Simulation summary

| compound | space group | theory | result |
|---|---|---|---|
| tremolite (Ca2Mg5Si8O22(OH)2) | - | r²SCAN | second-order elastic constant C46 1.7 GPa |
| hexagonal BaCa3Rh | P63/mmc | r²SCAN | second-order elastic constant C11 26.6 GPa; second-order elastic constant C12 6.5 GPa; second-order elastic constant C13 7.7 GPa; second-order elastic constant C33 42.7 GPa; second-order elastic constant C44 11.2 GPa |
| hexagonal Hf4SnC2Te | P-6m2 | r²SCAN | second-order elastic constant C11 266 GPa; second-order elastic constant C12 80.3 GPa; second-order elastic constant C13 85.7 GPa; second-order elastic constant C33 289 GPa; second-order elastic constant C44 106 GPa |
| orthorhombic C12H6F2N2O4Zn | Fdd2 | r2SCAN+rVV10 | second-order elastic constant C11 52.2 GPa; second-order elastic constant C12 10.7 GPa; second-order elastic constant C13 26.8 GPa; second-order elastic constant C22 25.4 GPa; second-order elastic constant C23 9.9 GPa; second-order elastic constant C33 23.0 GPa |